r2SCAN+U gives Mn2LaO6 [P-31m] a largest atomic magnetic moment of 2.46 μB, a saturation magnetisation μ_0M_s of 0.53 T, an absolute spin polarisation at the Fermi level of 100 % and a min(E_non-FM) − EFM of 24 meV per magnetic atom.

r2SCAN meta-GGA predicts that PuCo3 [C2/m] has a largest atomic magnetic moment of 4.90 μB, a saturation magnetisation μ_0M_s of 0.25 T, an absolute spin polarisation at the Fermi level of 74 % and a min(E_non-FM) − EFM of -148 meV per magnetic atom.

r2SCAN meta-GGA gives Eu2O2Te [I4/mmm] a largest atomic magnetic moment of 6.12 μB, a saturation magnetisation μ_0M_s of 1.35 T, an absolute spin polarisation at the Fermi level of 75 % and a min(E_non-FM) − EFM of 7 meV per magnetic atom.

DFT (PBE) gives 1T-VS2 [P-3m1] a largest atomic magnetic moment of 0.44 μB, a saturation magnetisation μ_0M_s of 0.00 T, an absolute spin polarisation at the Fermi level of 0.0 % and a min(E_non-FM) − EFM of -1 meV per magnetic atom.